We ran rSCAN on cubic Nb3Ru intermetallic [Pm-3n] and found that its DOS within ~0.2 eV of EF is 0.665 states/eV per atom.